First-principles data

r2SCAN predicts that rhombohedral Sc$_2$C in R$\bar{3}$m, No. 166 (using the Y$_2$C cell parameters) has a mean nearest-neighbour (NN) spacing of 2.401 angstrom and an average distance from the Sc site to its 3 nearest neighbors of 2.401 angstrom. r2SCAN gives tetragonal AcZn$_2$PN$_4$ in I$\bar{4}$2m, No. 121 (+2.25% biaxial strain in (100), no Poisson relaxation) a mean nearest-neighbour (NN) spacing of 1.903 angstrom, a d$_{min}$(Ac–first shell) of 2.610 angstrom and a distance from actinium to the furthest atom in its first coordination sphere of 2.610 angstrom. r2SCAN gives HfNbPd4 in Pmmm (on the lattice of TaNbPd4) a mean nearest-neighbour (NN) spacing of 2.780 angstrom and an average distance from the Hf site to its 12 nearest neighbors of 2.812 angstrom. r2SCAN predicts that rhombohedral BaCaTe$_2$ in R3m, No. 160 (using the BaSrTe$_2$ cell parameters) has a mean nearest-neighbour (NN) spacing of 3.378 angstrom and an average distance from the Ca site to its 6 nearest neighbors of 3.323 angstrom. r²SCAN+D3(BJ) gives orthorhombic AsOF in Pna2$_1$, No. 33 (uniaxial ε_[001] = +3%, ε$_⊥$ = 0) a mean nearest-neighbour (NN) spacing of 1.768 angstrom, a d$_{min}$(O–first shell) of 1.773 angstrom and a distance from oxygen to the furthest atom in its first coordination sphere of 1.801 angstrom. r2SCAN gives orthorhombic Cs$_3$Li$_2$Cl$_5$ in Imm2, No. 44 (using the Cs$_3$Li$_2$Br$_5$ cell parameters) a mean nearest-neighbour (NN) spacing of 2.926 angstrom and an average distance from the Cl site to its first coordination shell of 3.486 angstrom. r2SCAN predicts that rhombohedral Ga$_2$PSb in R3m, No. 160 (using the In$_2$PSb cell parameters) has a mean nearest-neighbour (NN) spacing of 2.611 angstrom and an average distance from the Ga site to its 4 nearest neighbors of 2.702 angstrom. r2SCAN gives tetragonal InScB$_2$N$_4$ in I$\bar{4}$2m, No. 121 (using the InGaB$_2$N$_4$ cell parameters) a mean nearest-neighbour (NN) spacing of 1.738 angstrom and an average distance from the Sc site to its 4 nearest neighbors of 2.000 angstrom. r2SCAN predicts that RbTlSe in R3m (on the lattice of RbTlS) has a mean nearest-neighbour (NN) spacing of 3.039 angstrom and an average distance from the Se site to its 6 nearest neighbors of 3.101 angstrom. r2SCAN predicts that trigonal Mg$_2$Pd$_3$Sb in P$\bar{3}$m1, No. 164 (+2.4% biaxial strain in (0001), no Poisson relaxation) has a mean nearest-neighbour (NN) spacing of 2.757 angstrom, a d$_{min}$(Mg–first shell) of 2.747 angstrom and a distance from magnesium to the furthest atom in its first coordination sphere of 3.285 angstrom. r²SCAN+rVV10 predicts that trigonal ZrMoSe$_3$Te in P3m1, No. 156 (+1% biaxial strain in (0001), no Poisson relaxation) has a mean nearest-neighbour (NN) spacing of 2.656 angstrom, a d$_{min}$(Te–first shell) of 2.897 angstrom and a distance from tellurium to the furthest atom in its first coordination sphere of 2.897 angstrom. r2SCAN predicts that tetragonal NbZr$_2$CN$_2$ in I4mm, No. 107 (using the HfZr$_2$CN$_2$ cell parameters) has a mean nearest-neighbour (NN) spacing of 2.261 angstrom and an average distance from the Nb site to its 6 nearest neighbors of 2.296 angstrom.